Computed values

Compound, Symmetry, Method, Magnetic moment [μB/atom]
monoclinic Bi5Ru3, No. 11, r2SCAN+rVV10, 0.00